DFT results

1. gamma-InSe (space group R3m), interstitial Ta: r2SCAN+rVV10 (remark: this charge state isn't settled) distance between Ta and its nearest neighbor Se in the 0 charge state 2.49 Å